DFT results

With DFT-PBEsol, we obtain for a substitutional boron impurity at the silicon site (site 4 of 4) in ordered Sn0.5625Si0.4375 (Cmm2) (7.14% B substitution) a density of states within about 0.4 eV of the Fermi level of 0.124 states/eV per atom. With DFT (LDA), we obtain for a substitutional tin impurity at the aluminum site in IrCu6Al (R-3m) (substituted fraction x = 1/4) a lattice constant a of 4.063 Å, a lattice constant c of 20.11 Å, a mean distance from the doped site to its 8 nearest neighbours of 2.560 Å and a change in volume per atom of 1.809 %. With r2SCAN+SOC, we obtain for the (10-10) surface of HfTi2N3 (P-3m1) (t_film = 7.9 Å) a density of states within about 0.2 eV of the Fermi level of 0.417 states/eV per atom. Calculations on tetragonal Nb5Ge3 with DFT-PBE yield a lattice constant a of 6.702 Å and a lattice constant c of 12.06 Å. When it is measured, a = 10.148, c = 5.152 Å (α, Mo5Si3 type). With DFT-r2SCAN, we obtain for the (001) surface of RuCoSi2 (P21) (t_film = 13.7 Å) (remark: doubtful) a work function of 4.47 eV. With DFT (LDA), we obtain for Zr2NbC2N (P-3m1) a density of states within about 0.4 eV of the Fermi level of 0.266 states/eV per atom. Calculations on a 2D sheet of Al2PbGeI2 (P3m1) (1L) with DFT (LDA) yield a formation energy of -0.25 eV/atom. With DFT-PBE, we obtain for the (001) surface of α-cristobalite GeO2 (t_film = 9.1 Å) a surface energy of 1.36 J/m2.